diamond cubic Si in No. 227, complex of Ge on a lattice site and a native Si interstitial (Ge_Si–Si_i), charge +1, spin 1/2, about Cs symmetry, nucleus: Si with 4 Si at 2.35 to 2.37 Å, 4.47 Å from the atom with the most spin by HSE (remark: this charge is never the stable one) -> net spin on the atom (in its Voronoi cell) 0.024 electrons, net s spin on the atom (in its PAW sphere) 0.007 electrons, net p spin on the atom (in its PAW sphere) 0.007 electrons